DFT results

r²SCAN gives V₄MoSn (space group P4/mmm) an enthalpy of formation of -0.05 eV/atom.

HSE06 predicts that K3PaPu2Te6 (space group C2/m) has a calculated energy band gap of 0.43 eV.